First-principles data

fluorinated monoclinic HfO2(-111), with 18.3 F per nm², O atom (bonded to 2 O) of intact adsorbed O3, coverage 0.76 per nm²
functional: r2SCAN on r2SCAN+rVV10 geometries
remark: the surface is metastable, as it has a lower form
ground-state QTAIM charge of O: 0.23 e

amorphous Ga-Zn-O with Ga:Zn = 5:1, Zn atom (bonded to 4 O; 3.02 Å from the defect) at interstitial H (charge -1; as H on metal; nearest metals Ga at 1.6 Å, Ga at 2.3 Å, Ga at 2.8 Å, Ga at 2.9 Å and Zn at 3.0 Å)
functional: DFT-r2SCAN
remark: not checked against measurements; a learned potential made the glass; usually not the lowest form at this charge; without the cell's charged background, about 0.2 eV higher per unit of positive charge; with the core hole its sign may differ
initial-state ΔBE(Zn 1s) vs. the Zn mean in the defect-free film: 0.18 eV
initial-state Zn 1s core-level binding energy shift relative to the same atom in the defect-free structure: -0.16 eV

ordered In0.25Al0.75As (#215), Hf substituting for In, alloy with ordered site occupancies
functional: DFT-HSE06
remark: a further charge may be stable; this method missed its lab check
maximum stable charge state, q_max: 1 e
lowest stable charge state q: 0.00 e

fcc Ag, Ag-vacancy-assisted migration of Ag-site Nb, path: the lowest for long-range travel
functional: DFT-PBEsol
remark: a rival form or path lies close; this method missed its lab check
energy barrier to migration with the cell volume changed hydrostatically by -1.5%: 1.118 eV
energy barrier to migration with the cell volume changed hydrostatically by +1.5%: 1.079 eV
E_m at -2% biaxial (111) in-plane strain, most favourable orientation: 1.113 eV
E_m at +2% biaxial (111) in-plane strain, most favourable orientation: 1.035 eV
E_m under [100] uniaxial stress at -1% strain (most favourable orientation): 1.066 eV
E_m under [100] uniaxial stress at +1% strain (most favourable orientation): 1.028 eV

WOF4(g) + 5 SiH4(g) → WSi2(s) + 2 SiF2(g) + SiO(g) + 10 H2(g)
functional: CCSD(T) with measured sublimation enthalpies and rev-vdW-DF2's formation energy of the solid
ΔH_r at 298 K: -0.99 eV

nickel substituted for silicon at the coherent interface between C54-phase TiSi2(001) and oxygen-terminated alpha-quartz SiO2(0001), substituting on the most open Si site, one solute atom per 0.59 nm², matched at 1:1 surface cells, rotated by 0.1°, SiO2 strained by -2.9% and -3.4%, with a the shortest axis and c the longest
functional: DFT-r2SCAN
remark: not checked against measurements; an idealized interface, with no sites tried inside the SiO2
segregation energy relative to a substitutional site in bulk TiSi2 (negative = favorable segregation): -1.26 eV

(OH + H)/Si0.5Ge0.5(100) (Si–OH and Ge–H on each dimer, alternate sides of the row), C atom (in C8H26N4Sn; bonded to 3 H and N; one of 8 alike) of reacted Sn(NMe2)4 (turned into C8H26N4Sn (with H2 from the slab, on Ge)), at a coverage of 0.82/nm²
functional: HSE06 ΔSCF on r2SCAN+rVV10 geometries
remark: not checked against measurements; one random arrangement of the alloy; other products may be lower
shift in C 1s binding energy from that of C bonded to 3 H and N in tetrakis(dimethylamido)tin(IV) vapour: -0.87 eV

wurtzite GaN, complex formed by a F interstitial defect and P substituting for N, N↑ − N↓ equivalent to 0 μB at q = +3 and 1 μB at q = +2, higher-lying local minimum at q = +2
functional: DFT-HSE06
remark: it has rearranged away from the named sites; one charge is never the lowest (negative U)
ΔQ (+3/+2): 4.10 amu^½ Å
max. atomic displacement, +3/+2: 0.28 Å

a-Si3N4 with 4.3 NH2 sites/nm² and 4.3 NH sites/nm², band of the Si-N stretch of NH2 bonded to Si (mixed with the motion of the slab's own bonds; the higher in wavenumber of 2 such; one mode per cell) at the reacting site after the step N-H* + HfCl4 → N-HfCl3* + HCl, cell covering 1.2 square nanometres
functional: r2SCAN+rVV10
remark: one small patch, and a learned potential made the glass; the product may have lower forms
d_avg of the bonds involved in the stretching mode: 1.689 Å
longitudinal Cartesian force constant between the bonded atoms: 24.8 eV/Å²
share of the assigned vibration in the band: 75 %

rocksalt MgO, Pd substituting for Mg, total magnetic moment 1 μB for q = -1 and 0 μB for q = -2
functional: DFT-HSE06
remark: such values missed their lab check
full width at half maximum of the emission band at 0 K for hole capture at charge -2: 0.61 eV

a Ge dangling bond (backed by three Ge) near the interface of Al2O3 on Ge(001), 0.6 Å into the Ge from interface 2, the lower (001) face of Ge against Al2O3, total charge -1, reaction: Ge-H + H in a bond of the channel → bare Ge + H2
functional: r2SCAN + harmonic transition-state theory
remark: one path at one site in one model; the bonds that change differ from those named; only H's modes are counted; no tunnelling; not checked against measurements
deuterium kinetic isotope effect (k_H/k_D) on the forward rate constant at 125 °C: 2.9
deuterium kinetic isotope effect (k_H/k_D) on the forward rate constant at 400 °C: 2.0

OH-terminated α-cristobalite SiO2(101) with 4.9 single Si-OH groups per nm², band of the Si-O stretch of OH bonded to Si (mixed with the bend of OH bonded to Si; motion of the slab's own bonds; the lower in wavenumber of 2 such; one mode per cell) at the reacting site before the step Ga-O-H* + HfCl4 → Ga-O-HfCl3* + HCl (earlier: GaMe3 binds at O-H and loses Me as CH4, then H2O replaces the grafted group's Me with OH, releasing CH4 (twice)), cell covering 1.6 square nanometres
functional: rev-vdW-DF2
remark: such values missed their lab check in r2SCAN+rVV10
harmonic vibrational frequency: 874 cm-1

α-Al2O3 (#167), complex formed by a H interstitial defect and Zn substituting for Al, charge -1, spin 1/2, about C3 symmetry, nucleus: O with 4 Al at 1.88 to 1.99 Å and 1 H at 2.04 Å, 2.04 Å from the atom with the most spin, mean of 3 alike
functional: DFT-HSE06
remark: this charge is never the stable one
p-projected spin magnetization within the atom's PAW sphere: 0.041 electrons

hydroxylated monoclinic ZrO2(-111) (bridging OH density 4.5 nm⁻²), band of the Zr-O stretch of O bonded to Mo and Zr (mixed with the antisymmetric Zr-O stretch of O bonded to Mo and three Zr; Mo-O stretch of O bonded to Mo and three Zr; one mode per cell) at the reacting site after the step O-H* + MoO2Cl2 → O-MoO2Cl* + HCl, cell covering 1.3 square nanometres
functional: r2SCAN+rVV10
remark: not checked against measurements; the product may have lower forms; less sure, as it couples to atoms that were held
out-of-plane IR intensity per cell: 8.5 km/mol

gaseous Fe(CO)2(NO), name: dicarbonyl(nitrosyl)iron
functional: ωB97M-V//ωB97X-D3(BJ)
remark: a ground state's spin is unsure; spin-contaminated
C 2p weight in the excess-electron MO of the relaxed anion: 38 %
Fe 3d weight in the excess-electron MO of the relaxed anion: 24 %
O 2p weight in the excess-electron MO of the relaxed anion: 22 %
N 2p weight in the excess-electron MO of the relaxed anion: 9 %
proportion of the additional electron's orbital in the relaxed negative ion not described by the free atoms' occupied shells: 6 %
RMS radius of the excess-electron orbital in the relaxed anion: 2.0 Å

H-terminated Si(100)-(2×1) (one H per dimer atom), band of the Hf-N stretch of N bonded to two C and Hf (mixed with the rock of CH3 bonded to C; 3 modes per cell) at the reacting site after the step Si-H* + Hf(NEtMe)4 → Si-Hf(NEtMe)3* + HNEtMe, cell covering 1.2 square nanometres
functional: rev-vdW-DF2
remark: the product may have lower forms
intensity-weighted mean harmonic frequency: 565 cm-1

SiHMe3 adsorbed on hydroxylated bixbyite In2O3(111), with 3.4 bridging OH per nm², coverage 0.56 per nm², reacted: split into SiC3H9 (on O) and H (on O), 1 Si-H bond opened
functional: r2SCAN+rVV10
remark: not checked against measurements; electrons probably enter the slab's conduction band, so it's sensitive to the cell and method; other products may be lower
reaction energy for chemisorption from the gas, with reaction at the surface (negative = exothermic): -1.16 eV

β-Ga2O3 (C2/m), Mg on Ga's site next to Mg on Ga's site, charge +1, spin 3/2, on the Ga site with 6 O at a mean 2.00 Å and the Ga site with 6 O at a mean 2.00 Å, about C1 symmetry, nucleus: Mg with 6 O at 2.01 to 2.15 Å, part of the defect, 3.58 Å from the atom with the most spin
functional: PBEsol on HSE06 geometries
magnesium-25 quadrupole coupling constant eQV_zz/h: -3.67 MHz
spin density integrated over the atom's Voronoi cell: -0.002 electrons

the second transition state in the aqueous cleavage of the Ge-O bond of Ge(OGeH3)(OH)2-OGeH3 (a cluster model of GeO2) by HF with H3O⁺, 3 further explicit waters, etchant at 1 mol/L, its parts already together, associative path; at this point: Ge-O breaks
functional: B3LYP-D4/C-PCM
interatomic distance r(Ge-O) for the bond to the departing group: 2.947 Å
imaginary frequency magnitude: 31 cm-1

amorphous Ga-Zn oxide (Ga:Zn = 1:2), O atom (bonded to 1 Ga and 2 Zn; to 2 Ga and 2 Zn without the defect; 2.23 Å from the defect) at an O vacancy (charge 0; the missing O was bonded to 1 Ga and 3 Zn; nearest metals Ga at 1.4 Å, Zn at 2.0 Å, Zn at 2.4 Å, Zn at 2.5 Å and Ga at 3.4 Å)
functional: DFT-r2SCAN
remark: such values missed their lab check; a learned potential made the glass; includes a lasting rearrangement of the glass
C_Q (e²qQ/h) of ¹⁷O: 5.36 MHz
asymmetry η_Q of the quadrupole coupling tensor: 0.84

parallel-plate capacitor of wurtzite-type Al0.67Sc0.33N(0001) with both Mo(110) plates grounded, 8 cation planes thick, ordered alloy with zigzag chains of the rarer cation, bcc Mo strained to fit the film, single domain, with Si in place of all the outermost cations at its top interface, at the bottom electrode
functional: LDA on r2SCAN+rVV10 geometries
remark: the same calculation in r2SCAN+rVV10 missed its lab check; an interface reacted; includes any change in the interface's bonding
n-type Schottky barrier for P away from the electrode relative to P toward it: -0.27 eV

Sn/Ta(110), single adatom at a close-packed step
functional: transition-state theory on RPBE with PBEsol's prefactor
remark: the same calculation in r2SCAN+rVV10 missed its lab check on barriers
per-path rate constant for interlayer hopping down the step at 25 °C: 0.16 s⁻¹
per-path rate constant for interlayer hopping down the step at 100 °C: 69 s⁻¹
per-path rate constant for interlayer hopping down the step at 250 °C: 68000 s⁻¹
per-path rate constant for interlayer hopping down the step at 400 °C: 3.1e+06 s⁻¹

bare W(110) slab, Cl atom (in Cl3Si; bonded to Si, and to W of the surface; one of 2 alike) of the adsorbed product of the step SiCl4 → SiCl3* + Cl*, at a coverage of 0.88/nm²
functional: r2SCAN on r2SCAN+rVV10 geometries
remark: the product may have lower forms
ground-state QTAIM charge of Cl: -0.72 e
QTAIM charge of Cl in the presence of the core hole, including the hole's charge: -0.11 e
increase in the adsorbate's Bader electron population with the core hole (an overestimate of the charge transfer): 0.61

wurtzite ZnO (P63mc), La on Zn's site, charge +1
functional: r2SCAN + T-matrix
remark: not checked against measurements; the defect's scattering is probably a little low; a charged defect's resonance can depend on the cell's size
lowest resonance frequency of phonon scattering from scattering phase shifts, sharp and broad resonances alike: 1.6 THz